Calculations on TaLiS2 [P63/mmc] with DFT-PBEsol yield an energy of formation of -1.1 eV/atom.
Calculations on W2MoS3Se3 [Cm] (+1.6% biaxial strain in the (001) plane) with PET-OMat-S+D3(BJ) (machine-learned potential) yield an energy relative to the unstrained cell of 3.680 meV/atom and a mean in-plane stress, positive in tension of 1.897 GPa.
Calculations on ScGaAlInO6 [#146] (+0.75% uniaxial strain along [0001]) with SCAN yield a theoretical band gap of 3.9 eV.
With DFT-r2SCAN, we obtain for ZrTiSi2 [Pmn21] (-4.5% uniaxial strain along [010], other dimensions held) a mean distance to the nearest neighbour of 2.509 Å, a shortest distance from Ti to its first shell of neighbours of 2.538 Å and a longest distance from Ti to its first shell of neighbours of 2.739 Å.